DFT results

Crystal & Symmetry & Method & Remark & Mean distance from the Hf site to its first shell of neighbours [Å] \\
\hline
Hf2GeSiO8 & #82 & r2SCAN meta-GGA & doubtful: the result may have an error that comes from the set-up or the analysis & 2.151 \\